First-principles data

Formula, Symmetry, Functional, Result
Y4Fe2InGe4, C2/m, r2SCAN, density of states at the Fermi energy 0.38 per eV per atom
La2Cu3Au, Fmmm, r2SCAN, avg. Bader vol. (La) 22.5 Å^3; avg. Bader vol. (Cu) 19.3 Å^3; avg. Bader vol. (Au) 27.3 Å^3
MgTi2Pd9, P4/mmm, r2SCAN, mean net atomic charge of Mg from Bader analysis 1.60 e; mean net atomic charge of Ti from Bader analysis 1.59 e; mean net atomic charge of Pd from Bader analysis -0.53 e
ordered Sr0.5Ca0.5CrO4, I-4m2, r2SCAN, bulk modulus 72 GPa
antiperovskite Sc3InC, -, r2SCAN, bulk modulus 104 GPa
ThP, Fm-3m, r2SCAN, "L* (CIELAB colour) 51; CIELAB a* (+ red, − green) 1; CIELAB yellow-blue coordinate b* -12; chroma (C*_ab) 12"
Ba3SrTe2O9, P-3m1, r2SCAN, partial DOS of Ba 5d states at E_F per eV and Ba atom 0.00; partial DOS of Sr 4d states at E_F per eV and Sr atom 0.003; partial DOS of Te 5s states at E_F per eV and Te atom 0.019; partial DOS of Te 5p states at E_F per eV and Te atom 0.008; partial DOS of O 2p states at E_F per eV and O atom 0.009
C4H9ClN2, C2/c, HSE06, calculated lowest direct bandgap 5.71 eV; calculated electronic band gap E_g with SOC included 5.66 eV
LuFeTeO6, P-31c, r²SCAN+U, minimum Te–O interatomic distance 1.92 Å; minimum Fe–O interatomic distance 2.02 Å; minimum Lu–O interatomic distance 2.25 Å
TiCrNi6, P-6m2, r2SCAN, density of states at the Fermi energy 0.94 per eV per atom
SiH2Se, Pnna, r²SCAN+rVV10 shifted to the HSE06 gap, long-wavelength index of refraction 1.98; optical permittivity ε_opt 3.90; n(589 nm) 2.04; Δn(λ → ∞) 0.093; birefringence value (Δn) at λ = 589 nm 0.106; Abbe number V_d 23
LiPt2CdGa2, P-3m1, r2SCAN, lithium electric field gradient (V_zz) 0.01 ×10²¹ V/m²; cadmium electric field gradient (V_zz) 1.99 ×10²¹ V/m²; η_Q(Cd) 0.00; gallium electric field gradient (V_zz) 4.90 ×10²¹ V/m²; η_Q(Ga) 0.00; abs(C_Q) for Ga 20.3 MHz